Computed values

CsRb3AuBr3 (space group Amm2) was studied in r2SCAN+D4, where its direction-averaged optical dielectric constant equals 2.703 and its long-wavelength index of refraction (isotropic average) equals 1.644.
CaScNi2As2 (space group P-3m1) was studied in HSE06, where its computed E_gap equals 0.00 eV.